Computed values

HfCo3B2 in P6/mmm / r2SCAN / resistivity × MFP, worst axis: 23.8 ×10⁻¹⁶ Ω m²
Zr3V2Ga6 in Pmmn / r2SCAN / resistivity × MFP, worst axis: 58.5 ×10⁻¹⁶ Ω m²
SrPtGeSi in Cmcm / r2SCAN / resistivity × MFP, worst axis: 39.2 ×10⁻¹⁶ Ω m²
Y2Ni15Ir2 in R-3m / r2SCAN / resistivity × MFP, worst axis: 15.9 ×10⁻¹⁶ Ω m² / spin polarization of the current: 43 %
Sr2Rh in Pnma / r2SCAN / resistivity × MFP, worst axis: 38.2 ×10⁻¹⁶ Ω m²
LaPtSi2 in Cmcm / r2SCAN / resistivity × MFP, worst axis: 29.0 ×10⁻¹⁶ Ω m²
WFeNi2 in I4/mmm / r2SCAN / resistivity × MFP, worst axis: 12.7 ×10⁻¹⁶ Ω m² / spin polarization of the current: -33 %
Y2Ru5InB2 in P4/mbm / r2SCAN / resistivity × MFP, worst axis: 21.3 ×10⁻¹⁶ Ω m²